We ran ωB97X-D3(BJ) on gaseous GaHMeCl⁻ (doublet, anion of: chlorohydrido(methyl)gallium) and found that its Hirshfeld-partitioned spin population of the methyl fragment is 0.11 and its Hirshfeld spin on Cl is 0.06.